| compound | space group | theory | remark | energy of mixing from CuGaSe2 and CuGaTe2 in the I-42d structure [meV/atom] |
|---|---|---|---|---|
| Cu$_{2}$Ga$_{2}$TeSe$_{3}$ | C2 | HSE06 | doubtful: it includes the strain energy of another functional's geometry | 13.21 |